First-principles data

cubic Cu (#225), Si impurity on the (111) surface, unreconstructed vicinal (332), close-packed B-type steps (triangular microfacet), terrace width 11.7 Å, one Si per 7.6 Å of step length, Si adatom at an hcp terrace site
functional: DFT (PBEsol)
remark: converged only to about 0.04 eV
change in work function (Φ − Φ_clean): 0.02 eV